Simulation summary

| crystal | symmetry | case | method | calculated Eg [eV] | experiment |
|---|---|---|---|---|---|
| Na2ZnBr4 | No. 65 | ε_biax = +1% in the (001) plane | HSEsol | 4.35 | - |
| chalcopyrite CuGaS2 | - | +0.75% axial strain in the [100] direction | GW (G₀W₀@r2SCAN) | 1.66 | unstrained CuGaS2 (chalcopyrite, I-42d): band gap = 2.38 eV (298 K) |
| TiVSn2S8 | No. 10 | ε_biax = -1% in the (001) plane | rev-vdW-DF2 | 0.00 | - |
| IrPt6Ag3 | No. 156 | - | HSE12 | 0.00 | - |
| ordered Hf2In0.5Ga0.5 | No. 12 | constrained to the Ti4InGa lattice | PBEsol | 0.00 | - |
| Sc5SiSeS3 | No. 8 | - | MS-PBEl | 0.00 | - |
| USb2O6 | No. 164 | - | DD-RSH-CAM | 2.82 | - |
| K2TeBrCl5 | No. 107 | -2.4% axial strain in the [100] direction | r2SCAN | 2.55 | - |